CsAlO2 (Fd-3m, no. 227), V_{Al}^{0} center, 32-atom cell, from the pure elements by MACE-MPA-0 (machine-learned potential) => defect formation enthalpy ΔHf 12.16 eV